Computed values

| Compound | Space group | Case | Theory | Remark | Distance between Ce and its nearest neighbor O in the +2 charge state [Å] | Displacement of Ce from the lattice site in charge state +2 [Å] |
|---|---|---|---|---|---|---|
| HZO | Cmmm | substitutional cerium on the zirconium site | HSE06 hybrid DFT | this charge state isn't settled | 2.09 | 0.50 |